Task: estimate the PET-OMat-S (machine-learned potential) result for the (11-20) surface of ScAlN2 [R-3m] (4.5 Å film).
Answer: γ$_{surf}$ 2.8 J m⁻²

Q: What does DFT (PBE) give for rutile-type IrO$_{2}$(001) (4.7 Å film) (remark: doubtful: it includes the strain energy of another functional's geometry)?
A: The γ$_{surf}$ is 2.6 J m⁻².

Task: estimate the r2SCAN+SOC result for the (110) surface of TiW2 [C2/m] (7.8 Å film) (remark: doubtful: it includes the strain energy of another functional's geometry).
Answer: γ$_{surf}$ 3.2 J m⁻²

Q: What does WC give for orthorhombic Mo$_{2}$WSi$_{6}$(001) [C222] (6.6 Å film) (remark: doubtful: it includes the strain energy of another functional's geometry)?
A: The γ$_{surf}$ is 2.3 J m⁻².

Task: estimate the DFT-LDA result for alpha-Zr(0001) [P6$_{3}$/mmc] (10.2 Å film) (remark: doubtful: it includes the strain energy of another functional's geometry).
Answer: γ$_{surf}$ 1.9 J m⁻²
In experiments on Zr (α (hcp), P63/mmc), the mean surface energy is 1.9 J/m².

Q: What does optB88-vdW give for the (111) surface of Co [Fm-3m] (10.2 Å film) (remark: doubtful: it includes the strain energy of another functional's geometry)?
A: The γ$_{surf}$ is 2.5 J m⁻².
When Co (Fm-3m) is measured, the mean surface energy is 2.282 J/m² (high temperature, near melting point).

Q: What does PET-OMat-S (machine-learned potential) give for orthorhombic FeSb$_{2}$(001) [Pnnm] (6.2 Å film)?
A: The γ$_{surf}$ is 0.9 J m⁻².

Q: What does DFT (PBEsol) give for γ-CuTi(100) [P4/nmm] (7.8 Å film) (remark: doubtful: it includes the strain energy of another functional's geometry)?
A: The γ$_{surf}$ is 2.3 J m⁻².

Task: estimate the PET-OMat-S (machine-learned potential) result for tetragonal IrLaSi$_{3}$(100) [I4mm] (4.3 Å film).
Answer: γ$_{surf}$ 1.2 J m⁻²

Q: What does DFT-LDA give for trigonal Cd$_{3}$SeTe$_{2}$(11$\bar{2}$0) [P3m1] (4.5 Å film)?
A: The γ$_{surf}$ is 0.3 J m⁻².

Task: estimate the PET-MAD-S 1.6 (machine-learned potential) result for orthorhombic BaF$_{2}$(010) [Pnma] (6.2 Å film).
Answer: γ$_{surf}$ 0.6 J m⁻²
As measured, BaF2 (phase not stated) has a surface energy of 0.28 J/m² (78 K).

Task: estimate the SevenNet-l3i5 (machine-learned potential) result for orthorhombic Ag$_{2}$O$_{3}$(010) [Fdd2] (12.9 Å film).
Answer: γ$_{surf}$ 0.8 J m⁻²

Task: estimate the revTPSS result for orthorhombic ordered Sc$_{0.6}$In$_{0.2}$Al$_{0.2}$N(010) [Imm2] (4.5 Å film) (remark: doubtful: it includes the strain energy of another functional's geometry).
Answer: γ$_{surf}$ 1.1 J m⁻²

Task: estimate the DFT (PBEsol) result for the (0001) surface of β-Si3N4 [P63/m] (4.4 Å film) (remark: doubtful: it includes the strain energy of another functional's geometry).
Answer: γ$_{surf}$ 3.0 J m⁻²
Measurements on Si3N4 (phase not stated) find a mean surface energy of 1.8 J/m² (clean powder).

Task: estimate the MACE-MPA-0+D3(BJ) (machine-learned potential) result for tetragonal Na$_{3}$PSe$_{4}$(001) [P$\bar{4}$2$_{1}$c] (11.2 Å film).
Answer: γ$_{surf}$ 0.5 J m⁻²

Q: What does MACE-MPA-0 (machine-learned potential) give for TiSi2-type TiGe$_{2}$(010) (4.3 Å film)?
A: The γ$_{surf}$ is 1.4 J m⁻².

Q: What does PET-OMat-S (machine-learned potential) give for orthorhombic IrMnB$_{4}$(110) [Pmm2] (7.3 Å film)?
A: The γ$_{surf}$ is 1.8 J m⁻².

Q: What does r2SCAN meta-GGA give for chalcopyrite MgSiAs$_{2}$(110) [I$\bar{4}$2d] (4.2 Å film) (remark: doubtful: it includes the strain energy of another functional's geometry)?
A: The γ$_{surf}$ is 0.6 J m⁻².

Task: estimate the DFT (PBE) result for tetragonal Ti$_{2}$CN(110) [P4/mmm] (8.5 Å film).
Answer: γ$_{surf}$ 1.4 J m⁻²

Q: What does DFT (PBEsol) give for rhombohedral CoRu(11$\bar{2}$0) [R$\bar{3}$m] (6.5 Å film) (remark: not the ground state)?
A: The γ$_{surf}$ is 3.0 J m⁻².

Q: What does r2SCAN meta-GGA give for monoclinic NbSb$_{2}$(010) [C2/m] (7.2 Å film) (remark: doubtful: it includes the strain energy of another functional's geometry)?
A: The γ$_{surf}$ is 1.3 J m⁻².

Q: What does r2SCAN meta-GGA give for the (100) surface of CaBeTiPb2 [P4/nmm] (6.7 Å film) (remark: doubtful: it includes the strain energy of another functional's geometry)?
A: The γ$_{surf}$ is 0.8 J m⁻².

Task: estimate the PBE+D3 result for ilmenite-type SnZnO$_{3}$(0001) [R$\bar{3}$] (9.4 Å film) (remark: doubtful: it includes the strain energy of another functional's geometry).
Answer: γ$_{surf}$ 1.0 J m⁻²

Task: estimate the MACE-MPA-0 (machine-learned potential) result for orthorhombic Cu$_{2}$NiCo(110) [Pmmm] (6.1 Å film).
Answer: γ$_{surf}$ 1.6 J m⁻²

Q: What does SevenNet-l3i5 (machine-learned potential) give for tetragonal AuHf$_{2}$(001) [I4/mmm] (17.3 Å film)?
A: The γ$_{surf}$ is 2.0 J m⁻².

Task: estimate the DFT (PBEsol) result for zinc blende MgSe(110) [F$\bar{4}$3m] (12.6 Å film).
Answer: γ$_{surf}$ 0.5 J m⁻²

Q: What does DFT (PBEsol) give for tetragonal NiPtGe(100) [I$\bar{4}$m2] (9.7 Å film) (remark: doubtful: it includes the strain energy of another functional's geometry)?
A: The γ$_{surf}$ is 1.5 J m⁻².

Task: estimate the PET-OMat-S (machine-learned potential) result for marcasite FeTe$_{2}$(010) [Pnnm] (15.2 Å film).
Answer: γ$_{surf}$ 0.7 J m⁻²

Task: estimate the PBE+D3(BJ) result for trigonal AlInCO(11$\bar{2}$0) [P3m1] (8.5 Å film) (remark: doubtful: it includes the strain energy of another functional's geometry).
Answer: γ$_{surf}$ 1.3 J m⁻²

Task: estimate the DFT (PBEsol) result for wurtzite InP(11$\bar{2}$0) [P6$_{3}$mc] (8.4 Å film) (remark: doubtful: it includes the strain energy of another functional's geometry).
Answer: γ$_{surf}$ 0.6 J m⁻²
Measurements on InP (F-43m) find a surface energy of 0.86 J/m² (single crystal, (110) face, indentation bend fracture).

Task: estimate the BLYP result for orthorhombic NiPdGe$_{2}$(010) [Pmc2$_{1}$] (18.0 Å film) (remark: doubtful: it includes the strain energy of another functional's geometry).
Answer: γ$_{surf}$ 0.8 J m⁻²

Task: estimate the DFT (PBEsol) result for the (001) surface of MgZr2O5 [Cmcm] (15.6 Å film).
Answer: γ$_{surf}$ 1.6 J m⁻²